* intermediate in the aqueous cleavage of the Si-O bond of Si(OH)-O at a corner of the cube Si8O12, whose other corners bear H (a cluster model of SiO2) by F⁻, 3 further explicit waters, etchant at 1 mol/L, associative path; at this point: adduct: B3LYP-D4/C-PCM distance between the central Si and the leaving O 1.660 Å, interatomic distance between Si and F in the new bond 1.928 Å, angle subtended at the central atom by the added group and the leaving group 84 deg
* transition state in the aqueous cleavage of the Si-O bond of Si(CH3)3-OSi(OH)3 (a cluster model of a silylated oxide or low-k film) by water (helped by acetic acid), 3 further explicit waters, etchant at 1 mol/L, direct path with no adduct; at this point: Si-O forms, Si-O breaks and H transfer: B3LYP-D4/C-PCM distance between the central Si and the leaving O 1.970 Å, absolute value of the imaginary frequency 338 cm^-1, silicon–oxygen separation along the forming bond 2.073 Å, angle between the forming bond and the leaving-group bond 174 deg
* the second transition state in the aqueous cleavage of the Si-O bond of Si(CH3)2(OH)-OSiH3 (a cluster model of a low-k organosilicate) by HF, 3 further explicit waters, etchant at 1 mol/L, associative path; at this point: H transfer: B3LYP-D4/C-PCM distance between the central Si and the leaving O 1.804 Å, absolute value of the imaginary frequency 343 cm^-1
* the first transition state in the aqueous cleavage of the Si-O bond of Si(OH)3-OSiH3 (a cluster model of SiO2) by H2O2 (keeping its O-O bond), 3 further explicit waters, etchant at 1 mol/L, associative path; at this point: Si-O forms and H transfer: B3LYP-D4/C-PCM distance between the central Si and the leaving O 1.709 Å, absolute value of the imaginary frequency 470 cm^-1, silicon–oxygen separation along the forming bond 1.959 Å, angle between the forming bond and the leaving-group bond 176 deg
* the second transition state in the aqueous cleavage of the Si-O bond of Si(OH)3-OB(OH)3⁻ (a cluster model of borosilicate glass) by water (helped by H3PO4), 3 further explicit waters, etchant at 1 mol/L, associative path; at this point: 2 H transfers: B3LYP-D4/C-PCM distance between the central Si and the leaving O 1.997 Å, absolute value of the imaginary frequency 536 cm^-1
* fourth transition state in the aqueous cleavage of the Si-O bond of SiF3-OGe(OH)3 (a cluster model of SiGe's oxide) by HF, 3 further explicit waters, etchant at 1 mol/L, associative path; at this point: H transfer: B3LYP-D4/C-PCM distance between the central Si and the leaving O 1.994 Å, absolute value of the imaginary frequency 471 cm^-1
* first transition state in the aqueous cleavage of the Si-O bond of Si(OH)2-O in the ring Si(OH)2O(SiH2O) (a cluster model of strained SiO2) by F⁻, 3 further explicit waters, etchant at 1 mol/L, associative path; at this point: Si-F forms: B3LYP-D4/C-PCM distance between the central Si and the leaving O 1.694 Å, absolute value of the imaginary frequency 113 cm^-1, silicon–fluorine separation along the forming bond 2.536 Å, angle between the forming bond and the leaving-group bond 80 deg
* second TS of H2SO4-promoted hydrolytic Si–O bond scission in aqueous Si(OH)2F-OSi(OH)3 (a molecular model of SiO2), 3 further explicit waters, etchant at 1 mol/L, its parts already together, associative path; at this point: H transfer: B3LYP-D4/C-PCM distance between the central Si and the leaving O 1.749 Å, absolute value of the imaginary frequency 375 cm^-1
* the intermediate in the aqueous cleavage of the Si-O bond of Si(OH)3-OSi(OH)3 (a cluster model of SiO2) by water (helped by ethylenediamine), 3 further explicit waters, etchant at 1 mol/L, associative path; at this point: adduct: B3LYP-D4/C-PCM distance between the central Si and the leaving O 1.660 Å
* intermediate in the aqueous cleavage of the Si-O bond of Si(CH3)3-OSiH3 (a cluster model of a low-k organosilicate) by acetic acid, 3 further explicit waters, etchant at 1 mol/L, associative path; at this point: adduct: B3LYP-D4/C-PCM distance between the central Si and the leaving O 1.900 Å
* second transition state in the aqueous cleavage of the Si-O bond of Si(OH)-O at a corner of the cage Si4O6, whose other corners bear H (a cluster model of SiO2) by water, 3 further explicit waters, in pure water, associative path; at this point: H transfer: B3LYP-D4/C-PCM distance between the central Si and the leaving O 1.787 Å, absolute value of the imaginary frequency 418 cm^-1
* gas-phase reaction MoO2Br2 + Si(OCH3)(OSiH3)3 → MoO(OSi(OSiH3)3)(CH3O)Br2, second reactant: a molecular model of a methoxy group; surface modeled: silica: ωB97X-D3(BJ) distance in the product between the formerly bonded Si and O atoms 4.34 Å, Si–O Mayer bond order in the product (broken bond) 0.00, d(Mo–O) of the new bond in the product 1.82 Å, Mayer bond order of the product's new molybdenum–oxygen bond 1.13, d(Si–O) of the new bond in the product 1.65 Å, Mayer bond order of the product's new silicon–oxygen bond 1.05
* transition state of the gas-phase ligand exchange Cu(dmap)2 + Si2H6 → CuH(dmap) + CH3N(CH3)CH2CH(CH3)OSiH2SiH3, doublet path; dmap: 1-dimethylamino-2-propoxide: ωB97X-D3(BJ) interatomic distance R(Si-O) of the incipient bond 1.84 Å, Si–O Mayer bond order (forming bond) 0.60
* transition state of the gas-phase reaction Si(OCH3)3(CH2CH2CH3) + cyclo[NHSiH2NHSiH2] → Si(OCH3)2(CH2CH2CH3)(cyclo[NSiH2NHSiH2]) + CH3OH, singlet path; second reactant: a molecular model of a silazane ring of two Si; surface modeled: silicon nitride: ωB97X-D3(BJ) bond-breaking Si···O distance 1.95 Å, breaking-bond Si-O MBO 0.69, bond-breaking H···N distance 1.23 Å, breaking-bond H-N MBO 0.46, interatomic distance R(Si-N) of the incipient bond 1.85 Å, Si–N Mayer bond order (forming bond) 0.82
* second transition state in the aqueous cleavage of the Si-O bond of Si(OH)3-OSi(OH)3 (a cluster model of SiO2) by HF with H3PO4, 3 further explicit waters, etchant at 1 mol/L, its parts already together, associative path; at this point: H transfer: B3LYP-D4/C-PCM distance between the central Si and the leaving O 1.840 Å, absolute value of the imaginary frequency 412 cm^-1
* gas-phase reaction Si(OCH3)3(CH2CH2CH3) + SiF(OSiH3)3 → SiF(OCH3)2(CH2CH2CH3) + Si(OCH3)(OSiH3)3, second reactant: a molecular model of a fluoride; surface modeled: silica: ωB97X-D3(BJ) r(Si–O) of the reacting bond in the first reactant 1.64 Å, first-reactant Mayer bond order for the Si–O bond that undergoes reaction 1.21, q(Si) (Hirshfeld, reactant 1) 0.51 e, length of the reacting Si–F bond in the second reactant 1.58 Å, Mayer bond index for the Si-F bond that reacts in the second reactant 1.22, Hirshfeld charge q(Si) at the reaction centre of the second reactant 0.63 e